Computed values

| compound | symmetry | case | method | remark | result |
|---|---|---|---|---|---|
| Br$_{4}$I$_{2}$K$_{2}$LiSc | I4/m | ε$_{biax}$ = +1.5% in the (110) plane | DFT-PBEsol | - | atomic volume 31.4 Å^3/atom |
| ordered Na$_{0.5}$Li$_{1.5}$BF$_{5}$ | C2/m | ε$_{biax}$ = +1% in the (001) plane | G0W0+BSE | - | lowest direct exciton binding energy 2.253 eV; first bright exciton energy E$_{X}$ 10.35 eV; n at 589 nm including e–h interaction 1.316 |
| Al$_{2}$NY$_{6}$ | Fm$\bar{3}$m | - | DFT-PBEsol | - | longitudinal sound velocity v$_{l}$ (polycrystalline) 5.220 km s⁻¹; transverse acoustic velocity v$_{T}$ in polycrystalline form 3.129 km s⁻¹; θ$_{D}$^el 358.7 K |
| AgLi$_{2}$Sn | F$\bar{4}$3m | - | DFT-HSE06 | without LO-TO splitting | highest phonon wavenumber at q = 0 (without LO–TO splitting) 334 cm-1 |